DFT results

compound	case	method	remark	result
180° wall with an (010) wall plane in the polar o-phase (Pca2_1) of Hf0.833La0.083Ta0.083O2	with the tetragonal pattern kept and the polar layers in register, one random arrangement of 216 sites	r²SCAN on r²SCAN+rVV10 geometries	not checked against measurements	wall energy 264 mJ/m²; mean barrier for the wall to move one step, held flat (with oxygen staying in its cation tetrahedron) 80 mJ/m²
the 180° domain wall on (10-10) in wurtzite Al0.667Ca0.167Hf0.167N	the zigzag inversion boundary IDB*, one random arrangement of 216 sites	r²SCAN on r²SCAN+rVV10 geometries	not checked against measurements	wall energy 135 mJ/m²; mean barrier for the wall to move one step, held flat 378 mJ/m²
180° wall with an (010) wall plane in the polar o-phase (Pca2_1) of Hf0.125Zr0.875O2	with the tetragonal pattern reversed and the polar layers in register, which is locally Pbca, one random arrangement of 168 sites	PBEsol on r²SCAN+rVV10 geometries	not checked against measurements	wall energy -18 mJ/m²